DFT results

MACE-MPA-0 (machine-learned potential) run on GeSiCSn (space group Pmn2_1, no. 31), uniaxial strain ε = +1% along [001] finished: volume = 19 Å³/atom
r2SCAN run on Cs2CdSeSO6 (space group R-3m), R-3m order with 0% unlike pairs finished: volume = 18 Å³/atom